cyclo-CCHCHCH(O)CHCH adsorbed on Mo(110) / optB88-vdW//rev-vdW-DF2 (remark: the same calculation in rev-vdW-DF2 missed its lab check) / E$_{form}$ (ref. H$_{2}$O(g), CH$_{4}$(g), H$_{2}$(g)) 4.74 eV
monoclinic (P21/c) Hf0.5Zr0.5O2 with Ba on 6.25% of the cation sites and Ta on 12.5% of the cation sites, stress-free, one quasi-random Hf13Zr13Ta4Ba2O64 cell / r2SCAN+rVV10 (remark: the monoclinic phase is strongly distorted) / effective coordination number (ECN) of Ta 6.0 / average bond distance of Ta to its bonded neighbors 2.010 Å / effective coordination number (ECN) of Hf 6.3 / average bond distance of Hf to its bonded neighbors 2.114 Å / effective coordination number (ECN) of Zr 6.3 / average bond distance of Zr to its bonded neighbors 2.131 Å
non-crystalline In-Ga oxide of metal composition In:Ga = 2:1, In atom (bonded to 5 O; 3.35 Å from the defect) at an O vacancy holding one H (charge -1; as H on metal; the missing O was bonded to 2 In and 1 Ga; nearest metals In at 1.8 Å, In at 2.2 Å, Ga at 2.9 Å, Ga at 3.2 Å and Ga at 3.2 Å) / LAK on r2SCAN geometries (remark: such values missed their lab check, which had only other elements; a learned potential made the glass; it may ionize in a larger cell; metals trap two of the electrons, and in HSE06 such forms are almost never as stable as charge +1) / C_Q(¹¹⁵In) 321 MHz
hydroxylated α-Al2O3(0001), with 15.3 bridging OH per nm², band of the O-H stretch of OH bonded to two Al (the lower in wavenumber of 2 such; one mode per cell) at the reacting site before the step O-H* + SiH3(NSi2H6) → O-SiH3* + disilazane, 1.4 nm² cell / DFT (PBEsol) (remark: such values missed their lab check in r2SCAN+rVV10) / harmonic vibrational frequency 3674 cm-1
atomic F adsorbed on bare monoclinic HfO2(001), coverage 0.95 per nm² / ωB97M-V//r2SCAN+rVV10 (remark: not checked against measurements; the surface is metastable, as it has a lower form; a bond of the surface opens) / adsorption energy E$_{ads}$ (negative = exothermic) -3.61 eV / E$_{ads}$ (vs. ½ F$_{2}$) -2.79 eV
NH$_{3}$ adsorbed on the (0001) face of ruthenium with an existing adlayer of 1.3 EtCp/nm², periodic surface cell of 1.59 square nanometres / RPBE//rev-vdW-DF2 (remark: the same calculation in rev-vdW-DF2 missed its lab check on clean surfaces; the clean surface's cell may differ in width) / adsorption energy penalty vs. the clean surface (positive = weaker binding) 0.19 eV
adsorbate-free Ru(0001) against non-crystalline Si$_{3}$N$_{4}$ with 4.3 NH$_{2}$ and 4.3 NH per square nanometre, initial uptake of bis(ethylcyclopentadienyl)ruthenium after the inhibitor trimethylamine (100 Pa; a layer with a one-molecule gap in each cell wherever it stays), 10 Pa precursor partial pressure / transition-state theory on optB88-vdW//r2SCAN+rVV10 (no better than guessing on published processes) (remark: r2SCAN+rVV10 missed its lab check on sticking probabilities; first steps on ideal surfaces, not a film's selectivity; one patch of a glass that a learned potential made; the slab has a lower form; this approach missed its lab check on selectivity; uptake on Ru(0001) may be too high; uptake on Si3N4 is rough) / log10 of the Ru(0001)/Si$_{3}$N$_{4}$ uptake rate ratio at 150 °C 20.4 / log10 of the Ru(0001)/Si$_{3}$N$_{4}$ uptake rate ratio at 250 °C 17.5 / log10 of the Ru(0001)/Si$_{3}$N$_{4}$ uptake rate ratio at 350 °C 15.3
bare Co(0001), band of the symmetric C-H stretch of CH2 bonded to C and S (one mode per cell) at the reacting site after the step EtSH → SEt* + H* (EtSH dissociates at a bond to H), 0.8 nm² cell / rev-vdW-DF2 (remark: not checked against measurements; the product may have lower forms) / IR band intensity per simulation cell (electric field along the surface normal) 1.4 km/mol